Crystal	Space group	System	Theory	E_vac − E_F [eV]
NbPS(001)	Immm, #71	12.0-Å-thick slab	r2SCAN	5.16